First-principles data

r²SCAN run on Ni2PtGa [P4/mmm] finished: ΔH_f = -0.4 eV atom⁻¹